Simulation summary

H interstitial in amorphous InGaZnO₄ (cooling rate 3 K/ps), 168-atom model no. 6
functional: HSE06 + transition-state theory with r2SCAN prefactors
remark: a learned potential made the glass; the activation energy is too high, to judge by measurements
log10 of the defect's diffusivity in cm²/s (charge +1, at 100 °C): -21.5
log10 of the defect's diffusivity in cm²/s (charge +1, at 200 °C): -17.1
log10 of the defect's diffusivity in cm²/s (charge +1, at 300 °C): -14.3
log10 of the defect's diffusivity in cm²/s (charge +1, at 400 °C): -12.2